Simulation summary

At the PBEsol level, migration of the Ni_Ti–V_Ti pair in rock-salt TiN in #225 (path: the lowest for long-range travel) (remark: not checked against measurements) shows a migration energy Em at ΔV/V0 = -1.5% (hydrostatic) of 2.811 eV, a migration energy Em at ΔV/V0 = +1.5% (hydrostatic) of 2.523 eV, a lowest migration barrier over all orientations under +2% biaxial strain in the (001) plane of 2.303 eV, a migration energy at -1% strain under uniaxial stress along [100], most favorable orientation of 2.692 eV and a migration energy at +1% strain under uniaxial stress along [100], most favorable orientation of 2.569 eV.
According to r2SCAN, tantalum hopping between interstitial positions in c-BN (path: the lowest for long-range travel, charge +2) (remark: a rival form or path lies close; not checked against measurements) has a migration energy Em at ΔV/V0 = -1.5% (hydrostatic) of 2.437 eV, a migration energy Em at ΔV/V0 = +1.5% (hydrostatic) of 2.302 eV, a lowest migration barrier over all orientations under -2% biaxial strain in the (001) plane of 3.144 eV, a lowest migration barrier over all orientations under +2% biaxial strain in the (001) plane of 2.452 eV, a migration energy at -1% strain under uniaxial stress along [110], most favorable orientation of 2.513 eV and a migration energy at +1% strain under uniaxial stress along [110], most favorable orientation of 2.341 eV.